compound	space group	case	method	remark	result
Cd<sub>2</sub>SSe	Cccm, no. 66	-	MS0	doubtful: it includes the strain energy of another functional's geometry	formation energy from the elements -0.5 eV/atom
Be<sub>4</sub>ZnTe<sub>5</sub>	I-4m2, no. 119	-	PET-OMat-S+D3(BJ) (machine-learned potential)	-	elastic tensor component C<sub>44</sub> 45.35 GPa; Poisson's ratio from the Hill-averaged bulk and shear moduli 0.246; polycrystalline P-wave velocity 4.444 km/s; polycrystalline transverse sound velocity 2.580 km/s; Debye temperature from elastic constants 299.8 K
FePt<sub>2</sub>Ga	P4/mmm, no. 123	-	PBEsol	-	N(E) within ~0.2 eV of E<sub>F</sub> 0.867 states/eV per atom; mean carrier speed at the Fermi energy 1.932 10⁵ m/s; spin polarization P close to the Fermi level -85.61 %; highest spin moment of any atom 2.793 μ_B; element-resolved orbital moment for the most magnetic element 0.129 μ_B; Voigt–Reuss–Hill shear modulus 73.80 GPa
Mg<sub>4</sub>FeSTe<sub>4</sub>	I-4, no. 82	-	PET-OMat-S (machine-learned potential)	-	volume 31 Å³ per atom
Ba<sub>3</sub>FeRuO<sub>8</sub>	R3m, no. 160	-	r2SCAN	-	volume 16 Å³ per atom
FeGeAl	I4mm, no. 107	-	PET-OMat-S (machine-learned potential)	without LO-TO splitting	highest phonon wavenumber at q = 0 (without LO–TO splitting) 384 1/cm
ZrHfO<sub>4</sub>	R-3m, no. 166	-	r²SCAN+rVV10	-	calculated direct band gap 4.117 eV
W<sub>2</sub>AgTe<sub>4</sub>	P3m1, no. 156	on the lattice of Nb2AgTe4	rev-vdW-DF2	-	N(E) within ~0.2 eV of E<sub>F</sub> 0.485 states/eV per atom
AgCdSbSe<sub>2</sub>	P2<sub>1</sub>/m, no. 11	-	WC	doubtful: the gap is so narrow that the bands may be crossed or inverted	calculated direct band gap 0.200 eV
CuSnO3	R-3	-	LDA	-	calculated energy gap 0.0 eV
SrRuTeO<sub>6</sub>	P-31c, no. 163	-	MACE-MPA-0+D3(BJ) (machine-learned potential)	-	Voigt–Reuss–Hill shear modulus 37.98 GPa; VRH Young's modulus 98.91 GPa; max. Γ phonon freq. (computed cell) 599.7 1/cm; total energy with respect to the P312-ordered phase -1.172 meV/atom; Poisson's ratio from the Hill-averaged bulk and shear moduli 0.302; polycrystalline P-wave velocity 5.048 km/s
CaRhAs	P2<sub>1</sub>3, no. 198	-	SCAN	-	N(E) within ~0.4 eV of E<sub>F</sub> 0.310 states/eV per atom
Fe2ZrGa2	I4/mmm	-	PBEsol	-	N(E) within ~0.2 eV of E<sub>F</sub> 0.588 states/eV per atom; spin polarization P close to the Fermi level -2.39 %; highest spin moment of any atom 2.072 μ_B
Al<sub>6</sub>N<sub>3</sub>PAs<sub>2</sub>	P3m1, no. 156	-	PET-OMAD-S (machine-learned potential)	-	volume 16 Å³ per atom
MgCdTe<sub>2</sub>	Amm2, no. 38	+1% uniaxial strain along [010]	r2SCAN	-	onset energy of strong light absorption (abs. coeff. 10/μm) 2.859 eV; R(589 nm) 23.11 %; RI at 589 nm 2.843; Im(ñ) at 589 nm 0.150; RI at 193 nm 1.704; Im(ñ) at 193 nm 2.490
Sr3Bi2Se4Te2	R-3m	-	HSE06+D3(BJ)	-	volume 30 Å³ per atom